Computed values

Compound & Symmetry & Theory & Result \\
\hline
YCuF5 & C2/c & r²SCAN & average on-site harmonic force constant for yttrium 275 N/m; average on-site harmonic force constant for copper 243 N/m; average on-site harmonic force constant for fluorine 112 N/m \\
AgAuSe & P21 & r2SCAN+rVV10 & average on-site harmonic force constant for silver 68 N/m; average on-site harmonic force constant for gold 116 N/m; average on-site harmonic force constant for selenium 119 N/m \\
K$_2$PdP$_2$ & Cmcm & r2SCAN+rVV10 & average on-site harmonic force constant for potassium 30 N/m; average on-site harmonic force constant for palladium 146 N/m; average on-site harmonic force constant for phosphorus 139 N/m \\
Sr$_4$Hf$_3$SnO$_{12}$ & P$\bar{1}$ & r²SCAN & average on-site harmonic force constant for strontium 106 N/m; average on-site harmonic force constant for hafnium 387 N/m; average on-site harmonic force constant for tin 431 N/m; average on-site harmonic force constant for oxygen 184 N/m \\